First-principles data

compound  symmetry  system  theory  remark  result
PdTeSe  P3m1, no. 156  neutral H_i center, 27-atom supercell  DFT-PBE  -  largest shift of a host atom 0.433 Å
Ga4P3As  R3m, no. 160  -  DFT-PBEsol  -  lattice constant a 3.885 Å; lattice constant c 38.04 Å
GeSiO4  P21, no. 4  -  HSE06@PBE  -  calculated band gap 6.1 eV
YPt5  P6/mmm  -  PET-OMat-S (machine-learned potential)  -  volume 18 Å³/atom
SnGeSe2  P21/m, no. 11  two-dimensional structure, 1 layer thick  DFT (LDA)  -  ionization potential 5.0 eV
NbYBe2SiGe  P3m1, no. 156  Sb_Si center, with 25% antimony  DFT-PBEsol  -  density of states within about 0.4 eV of the Fermi level 0.286 states/eV per atom
Ga2Au(110) surface  Fm-3m, no. 225  11.0 Å thick film  DFT-PBEsol  -  work function 4.5 eV
MgAg  R-3m  (11-20) surface, 6.0 Å film  BLYP  doubtful: it includes the strain energy of another functional's geometry  surface energy 0.5 J/m2
Mo2W2NbTa  Amm2, no. 38  -  SevenNet-0 (machine-learned potential)  -  volume 17 Å³/atom
WTaS4  P-6m2, no. 187  Sb_W center, 1 of 4 replaced  SCAN  doubtful: it includes the strain energy of another functional's geometry  substitution energy 4.7 eV
Ru6MoW  P-6m2, no. 187  -  DFT-r2SCAN  -  density of states within about 0.4 eV of the Fermi level 0.932 states/eV per atom
NiPdGe  Pmn21, no. 31  -  PET-OMat-S (machine-learned potential)  -  formation energy -0.4 eV/atom
VOCl  Pmmn  sheet, 2 layers  rev-vdW-DF2  -  work function 5.4 eV
Pd3TaTi2Ge3  Amm2, no. 38  -  SevenNet-0 (machine-learned potential)  -  volume 16 Å³/atom
stranskiite (Zn2CuAs2O8)  -  (001) surface, 6.3 Å thick film  r²SCAN+D3(BJ)  doubtful: it includes the strain energy of another functional's geometry  surface energy 0.5 J/m2
Pt2GeSi  Pmn21  (100) surface, 3.6 Å film  DFT-PBE  -  density of states within about 0.2 eV of the Fermi level 0.467 states/eV per atom
Fe2Ni3  Immm  (001) surface, 19.0 Å film  DFT-PBE  -  density of states within about 0.2 eV of the Fermi level 0.950 states/eV per atom; spin polarisation near the Fermi level -66.84 %; largest spin moment on one atom 2.698 μB
Cu2Ru2ZrY  P3m1, no. 156  -  DFT-r2SCAN  doubtful: it includes the strain energy of another functional's geometry  formation energy -0.2 eV/atom
CuLiO2  C2/m, no. 12  -  DFT-PBEsol  -  lattice constant a 5.734 Å; lattice constant b 2.706 Å; lattice constant c 5.505 Å; density 4.573 g/cm³; mean distance to the nearest neighbour 1.899 Å; β of the conventional cell 119.4 °
AlTi3  P63/mmc, no. 194  Si_Al center, 1 of 6 replaced  DFT (LDA)  doubtful: it includes the strain energy of another functional's geometry  substitution energy -1.0 eV
Sn3SSe5  Cm  sheet, 2 layers  DFT (LDA)  -  hole mass (harmonic mean over directions) 0.338 m_e
Sn6V5NbY  Cmm2, no. 35  -  DFT-PBE  -  calculated band gap 0.0 eV
TiSTe  -  Cl_Te center in a sheet, 1 of 12 replaced  DFT-PBEsol  doubtful  work function 5.1 eV
Ga2SbP  P-4m2, no. 115  As_P center, 1 of 8 replaced  DFT-PBEsol  -  lattice constant a 4.086 Å; lattice constant c 5.806 Å; mean distance from the doped site to its 4 nearest neighbours 2.496 Å; change in volume per atom 0.763 %